DFT results

Calculations on the gas-phase dissociative electron attachment e⁻ + nBuSH → CH3CH2CH2CH2S + H⁻ (parent molecule: 1-butanethiol) with r²SCAN-D4//ωB97X-D3(BJ) (remark: not checked against measurements) yield a 0 K thermochemical limit for the reaction of 2.87 eV.
Calculations on C in an interstitial position (Cᵢ) in orthorhombic Al₃Ni (space group Pnma) with r2SCAN yield a ΔV_rel, 192-site supercell of 5.5 Å³, a separation between the defect atom and its nearest Al neighbour of 1.99 Å and a Bader charge on the C point-defect atom of -2.88 e.
With r²SCAN ΔSCF, we obtain for a Ga atom (with a share of the trapped electrons; neighbours O at 1.88, 1.93 and 1.97 Å; nearest metal Ga at 3.12 Å; 1.76 Å from the defect) at an O vacancy (charge 0; the missing O was bonded to 1 In and 3 Ga; nearest metals Ga at 1.8 Å, Ga at 2.3 Å, Ga at 2.3 Å, In at 2.4 Å and Ga at 3.6 Å) in glassy InGaZnO₄ (remark: not checked against measurements; a learned potential made the glass; it may ionize in a larger cell) a ΔE_B(Ga 2p) with respect to the pristine-film Ga average of -1.16 eV.
Calculations on the gas-phase dissociative ionization e⁻ + VCl3(NCO) → VCl2(NCO)⁺ + Cl + 2 e⁻ with B2GP-PLYP-D3(BJ)//ωB97X-D3(BJ) (remark: not checked against measurements) yield a 0 K thermochemical limit for the reaction of 11.97 eV.